DFT results

crystal, case, functional, ZPE(separated products) − ZPE(initial state) [eV]
otherwise clean silicon (001)-(2×1) surface, "reaction SiHCl* → Si* + HCl(g) (elimination from an adsorbed fragment; the group's Cl leaves with one of its own H atoms) bridging the two atoms of one dimer (Si and Si), A = 2.36 nm² per surface cell", r2SCAN+rVV10, -0.08